Q: What does PBEsol give for a neutral aluminum self-interstitial in tetragonal gamma-lithium aluminum oxide (32 atoms per supercell)?
A: The maximum host-atom displacement is 1.823 Å.

Q: What does r2SCAN give for titanium monosilicide(010) [Cmmm] (12.3 Å thick)?
A: The workfunction is 3.54 eV.

Task: estimate the HSEsol result for a 2D sheet of bulk Janus 3R-MoSSe (N = 3 layers) (remark: doubtful).
Answer: ionisation energy 6.20 eV

Task: estimate the HSE06@PBE result for AlGa2As2Sb(100) [Pmn2_1] (6.2 Å thick).
Answer: CBM depth below vacuum 4.61 eV